Task: estimate the PBE result for CdTiH3F3 (Pmmm).
Answer: density of states within about 0.2 eV of the Fermi level 0.121 states/eV per atom, spin polarisation near the Fermi level 69.69 % and largest spin moment on one atom 0.370 μB

Task: estimate the PBE result for rhombohedral HfZrCN (R3m, No. 160).
Answer: density of states within about 0.2 eV of the Fermi level 0.243 states/eV per atom and mean Fermi velocity 8.330 10⁵ m/s

Q: What does r²SCAN give for monoclinic Co-Au-Cu-Sn compound CoAu$_{2}$CuSn$_{4}$ (P2/m, No. 10) (ε_[001] = +0.75%, uniaxial)?
A: The density of states within about 0.2 eV of the Fermi level is 0.483 states/eV per atom, the energy relative to the unstrained cell is 0.363 meV/atom and the uniaxial stress, positive in tension is 0.727 GPa.

Q: What does r²SCAN give for tetragonal Ag-In-Sn compound AgIn$_{2}$Sn$_{2}$ (I4mm, No. 107) (-0.75% biaxial strain parallel to (001)) (remark: doubtful: this method may have relaxed the cell to another structure than the given one)?
A: The density of states within about 0.2 eV of the Fermi level is 0.434 states/eV per atom, the energy relative to the unstrained cell is -0.368 meV/atom and the mean in-plane stress, positive in tension is 0.327 GPa.

Task: estimate the WC result for hexagonal sodium silver arsenide NaAgAs (P6$_{3}$/mmc, No. 194) (remark: doubtful).
Answer: density of states within about 0.2 eV of the Fermi level 0.421 states/eV per atom

Task: estimate the SCAN result for Co2Ni3Cu3 (P4mm) (+2% biaxial strain in the (110) plane).
Answer: density of states within about 0.2 eV of the Fermi level 0.706 states/eV per atom, spin polarisation near the Fermi level -59.59 % and largest spin moment on one atom 1.890 μB

Task: estimate the LAK result for orthorhombic Cu-In-Al compound Cu$_{2}$InAl$_{3}$ (Fmm2, No. 42).
Answer: density of states within about 0.2 eV of the Fermi level 0.321 states/eV per atom

Q: What does PBEsol give for hexagonal copper zinc germanide Cu$_{6}$ZnGe (P-6m2, No. 187) (+1.6% (0001) biaxial strain, out-of-plane dimension fixed)?
A: The density of states within about 0.2 eV of the Fermi level is 0.320 states/eV per atom, the energy relative to the unstrained cell is 6.178 meV/atom and the mean in-plane stress, positive in tension is 5.039 GPa.

Task: estimate the PBEsol result for tetragonal Ti$_{2}$CN (P4/mmm, No. 123) (uniaxial strain ∥ [100]: +1.6%, transverse dimensions constant).
Answer: density of states within about 0.2 eV of the Fermi level 0.315 states/eV per atom, mean Fermi velocity 6.009 10⁵ m/s, energy relative to the unstrained cell 4.074 meV/atom and uniaxial stress, positive in tension 8.598 GPa

Q: What does PBE give for Ba2ScVN4 (P4mm) (-2.4% biaxial strain in the (100) plane)?
A: The density of states within about 0.2 eV of the Fermi level is 0.155 states/eV per atom, the energy relative to the unstrained cell is 6.600 meV/atom and the mean in-plane stress, positive in tension is -2.690 GPa.

Task: estimate the LDA result for monoclinic Ru-Cu compound RuCu (C2/m, No. 12).
Answer: density of states within about 0.2 eV of the Fermi level 0.844 states/eV per atom and mean Fermi velocity 3.276 10⁵ m/s

Task: estimate the GFN1-xTB (tight binding) result for orthorhombic SbB$_{3}$N$_{4}$ (Pmm2, No. 25).
Answer: density of states within about 0.2 eV of the Fermi level 0.318 states/eV per atom

Q: What does PBE give for orthorhombic PdNiGeSi (Pmm2, No. 25) (pressure: 1.5 GPa)?
A: The density of states within about 0.2 eV of the Fermi level is 0.311 states/eV per atom and the mean Fermi velocity is 6.176 10⁵ m/s.

Q: What does PW91 give for tetragonal titanium zinc aluminum carbide Ti$_{6}$ZnAlC$_{2}$ (P4/mmm, No. 123)?
A: The density of states within about 0.2 eV of the Fermi level is 0.614 states/eV per atom.

Q: What does PBEsol give for trigonal Co-Pd-Ni compound CoPdNi (P3m1, No. 156) (-3% biaxial strain parallel to (11-20))?
A: The density of states within about 0.2 eV of the Fermi level is 1.168 states/eV per atom, the mean Fermi velocity is 3.053 10⁵ m/s, the spin polarisation near the Fermi level is -71.78 %, the largest spin moment on one atom is 1.781 μB, the energy relative to the unstrained cell is 27.14 meV/atom and the mean in-plane stress, positive in tension is -11.96 GPa.

Task: estimate the PBE result for orthorhombic Mn-Co-Pd compound MnCoPd$_{2}$ (Pmmm, No. 47).
Answer: density of states within about 0.2 eV of the Fermi level 0.818 states/eV per atom, mean Fermi velocity 3.107 10⁵ m/s, spin polarisation near the Fermi level -61.82 % and largest spin moment on one atom 3.619 μB

Q: What does PBE give for trigonal cadmium tin phosphide CdSnP$_{2}$ (P3m1, No. 156)?
A: The density of states within about 0.2 eV of the Fermi level is 0.132 states/eV per atom.

Q: What does WC give for tetragonal lanthanum platinum silicide LaPt$_{2}$Si$_{2}$ (P4/nmm, No. 129)?
A: The density of states within about 0.2 eV of the Fermi level is 0.528 states/eV per atom.

Task: estimate the PBEsol+SOC result for orthorhombic Ta-W compound TaW (Cmmm, No. 65) (ε_[010] = -4.5%, uniaxial).
Answer: density of states within about 0.2 eV of the Fermi level 0.712 states/eV per atom and mean Fermi velocity 6.495 10⁵ m/s

Q: What does r²SCAN give for monoclinic B$_{2}$NAs (C2/m, No. 12) (-1% biaxial strain parallel to (001))?
A: The density of states within about 0.2 eV of the Fermi level is 0.122 states/eV per atom.

Q: What does LDA give for Ge3Sn (C2/m)?
A: The density of states within about 0.2 eV of the Fermi level is 0.083 states/eV per atom.

Q: What does LDA give for monoclinic Se (C2/m, No. 12) (remark: doubtful: the k-mesh, or the interpolation on it, may be too coarse)?
A: The density of states within about 0.2 eV of the Fermi level is 0.159 states/eV per atom.

Q: What does PBE give for hexagonal Sr$_{2}$Ag$_{2}$CTe (P-6m2, No. 187) (remark: doubtful)?
A: The density of states within about 0.2 eV of the Fermi level is 0.056 states/eV per atom.

Task: estimate the PBEsol result for monoclinic HfTi$_{3}$Si$_{2}$Ge$_{2}$ (Pm, No. 6) (pressure: 1.5 GPa).
Answer: density of states within about 0.2 eV of the Fermi level 0.281 states/eV per atom

Task: estimate the BLYP result for bcc Al (pressure: 2 GPa).
Answer: density of states within about 0.2 eV of the Fermi level 0.442 states/eV per atom, mean Fermi velocity 16.75 10⁵ m/s, elastic constant C11 22.27 GPa, elastic constant C12 62.76 GPa and elastic constant C44 18.86 GPa

Task: estimate the PBEsol result for rhombohedral MnB$_{2}$VO$_{6}$ (R-3, No. 148) (shear strain of +2.25% between the [11-20] and [1-100] directions).
Answer: density of states within about 0.2 eV of the Fermi level 0.432 states/eV per atom, spin polarisation near the Fermi level 100 %, largest spin moment on one atom 4.107 μB, energy relative to the unstrained cell 1.406 meV/atom and shear stress 2.261 GPa

Q: What does LAK give for hexagonal hafnium tungsten nitride HfWN$_{2}$ (P-6m2, No. 187) (+1.5% biaxial strain parallel to (0001))?
A: The density of states within about 0.2 eV of the Fermi level is 0.249 states/eV per atom and the mean Fermi velocity is 2.676 10⁵ m/s.

Task: estimate the PBEsol result for trigonal Co-Cu compound CoCu$_{2}$ (P-3m1, No. 164).
Answer: density of states within about 0.2 eV of the Fermi level 0.779 states/eV per atom, mean Fermi velocity 3.836 10⁵ m/s, spin polarisation near the Fermi level -55.28 % and largest spin moment on one atom 1.461 μB

Task: estimate the optB86b-vdW result for cubic Co-Fe compound CoFe (Pm-3m, No. 221) (remark: doubtful).
Answer: density of states within about 0.2 eV of the Fermi level 3.340 states/eV per atom and mean Fermi velocity 1.632 10⁵ m/s

Task: estimate the RPBE result for tetragonal lanthanum iron germanide LaFe$_{2}$Ge$_{2}$ (I4/mmm, No. 139).
Answer: density of states within about 0.2 eV of the Fermi level 0.842 states/eV per atom

Task: estimate the PBE result for orthorhombic Fe-Co-Sn compound FeCo$_{2}$Sn$_{3}$ (Cmmm, No. 65) (ε_[100] = -0.5%, uniaxial).
Answer: density of states within about 0.2 eV of the Fermi level 0.981 states/eV per atom, spin polarisation near the Fermi level -58.74 % and largest spin moment on one atom 1.434 μB

Q: What does LDA give for orthorhombic Zn$_{4}$SSe$_{3}$ (Pmm2, No. 25) (pressure: 2 GPa) (remark: doubtful: the average over energy may be far from the value at the Fermi level itself, and can even change the other way)?
A: The density of states within about 0.2 eV of the Fermi level is 0.206 states/eV per atom.